We ran LDA on a slab cut parallel to the (0001) plane of Ti₃Pb (~10 Å thick) (remark: doubtful: a missing or small moment may come from starting with too little spin, or none) and found that its electronic density of states near the Fermi level (within about 0.2 eV) is 1.560 states/eV per atom.
We ran PET-MAD-S 1.6+D3(BJ) (machine-learned potential) on Cd₃ZnTeS₃ (R3m, No. 160) and found that its cell volume per atom is 25.6 A^3/atom.
When a neutral Ge vacancy (next to 2 S and 2 Te) in Ge4STe3 (Pm) (32-atom cell, from the pure elements) is calculated with PET-OMAD-S (machine-learned potential), the formation enthalpy is -0.22 eV.
We ran revTPSS on the c-silicon(110) surface (7.7 Å layer with hydrogen surface passivation) and found that its calculated smallest valence-to-conduction band gap at the same k-point is 1.199 eV. Experimentally, bulk Si (diamond, Fd-3m) has a smallest direct gap of 3.4 eV (approximate).
We ran PBE+D3 on Mg₂SnSiN₄ (I4̄, No. 82) (remark: doubtful: it includes the strain energy of another functional's geometry) and found that its formation energy is -0.92 eV/atom.
When Ge substituting for Ga in GaAl3O6 (R3) (1 in 4) is calculated with PBE, the net μ_spin per cell is 1 Bohr magnetons and the largest on-site spin moment is 0.267 Bohr magnetons.
We ran PBE on a neutral V_{Bi} center in TlBi₂ (P6/mmm, No. 191) (periodic cell with 36 atoms) and found that its average displacement of first-nearest-neighbor atoms away from the defect site is -0.029 Å and its maximum displacement of a host atom from its unrelaxed position is 0.161 Å.
When the hcp zinc(101̄0) surface (film 13.6 angstroms in thickness) is calculated with LDA (VWN) (remark: doubtful: it includes the strain energy of another functional's geometry), the E_surf is 1.02 J/m^2. Experimentally, Zn (P63/mmc) has a mean surface energy of 0.83 J/m² (at melting point).
When In substituting for Sn (site 2 of 2) in HfSn3O8 (P2/m) (1 in 6) is calculated with PBEsol, the substitutional energy is 2.31 eV.
We ran PBEsol+D3(BJ) on the wurtzite aluminum arsenide(101̄0) surface (P6₃mc, No. 186) (film 10.4 angstroms in thickness) and found that its calculated E_g is 1.51 eV. As measured, bulk AlAs (F-43m) has a band gap of 2.16 eV (298 K).
We ran PBEsol on a neutral C interstitial in ScTaB4 (Pmmm) (24-atom cell) and found that its electronic density of states near the Fermi level (within about 0.4 eV) is 0.175 states/eV per atom.
We ran HSEsol on Bi substituting for Mo (next to 6 Se) in MoSeTe (P-6m2) (1 in 8) (remark: doubtful: the step to a band edge, which was taken from another method's bands, may not hold here) and found that its calculated HOMO-LUMO gap is 0.000 eV.